{"compound": "triclinic Cu₈Zn₃Si", "space_group": "P1", "method": "DFT-r2SCAN", "mean Bader basin volume (Cu) [Å³]": 11.9, "mean Bader basin volume (Zn) [Å³]": 11.7, "mean Bader basin volume (Si) [Å³]": 13.8}